Computed values

When CaNi$_{3}$Zn$_{2}$ in P6/mmm, no. 191 is calculated with r2SCAN, the cell volume per atom is 15 Å3/atom. When Y$_{2}$NiRu(100) in Pm$\bar{3}$m, no. 221 is calculated with r2SCAN, the specific surface energy is 1.8 J/m2. We ran r²SCAN+rVV10 on α-Po(12$\bar{3}$2) and found that its specific surface energy is 0.4 J/m2. When CsC$_{6}$ in P6$_{3}$/mmc, no. 194 is calculated with r²SCAN+rVV10, the ΔE$_{f}$ is -0.1 eV per atom. We ran PBE on BaY$_{2}$Au$_{3}$Ge$_{3}$ in P3m1, no. 156 and found that its cell volume per atom is 24 Å3/atom. We ran HSE06 on SrAl2S4 in P21 and found that its calculated electronic band gap is 5.0 eV. When KAgCa2Cl6 in Cmcm is calculated with r²SCAN+rVV10, the density is 2.75 g/cm3 and the cohesive energy per atom is 3.90 eV per atom. We ran HSE06+D3 on Tl$_{2}$O in R$\bar{3}$m, no. 166 and found that its ΔE$_{f}$ is -0.5 eV per atom. Measurements on Tl2O (R-3m) find a formation enthalpy of -178.7 kJ/mol (298 K). We ran PBEsol on MoS2: monolayer MoS2 with 2 Ni and 1 Re added, and 1 Mo and 1 S removed, structure 02c305 and found that its E − E$_{start}$ is -0.20 eV. When Sr$_{3}$Sb$_{2}$O$_{3}$ in P6$_{3}$mc, no. 186 is calculated with r2SCAN, the density is 4.84 g/cm3, the energy above the lowest-energy combination of other phases is 156 meV atom⁻¹ and the cohesive energy per atom is 4.45 eV per atom. When beryllium-doped GaP containing 38 mol% GaAs, with a dopant concentration of 10^19.3 cm⁻³, after growth in 10^−1 bar of hydrogen at 720 °C and anion share 1 followed by annealing at 550 °C is calculated with r²SCAN (remark: in holes, at the solubility limit), the log10 of the maximum achievable doping in cm⁻³ is 19.01. When Ruddlesden–Popper Cs$_{3}$Cd$_{2}$Cl$_{7}$ is calculated with HSE06+D3, the cell volume per atom is 31 Å3/atom.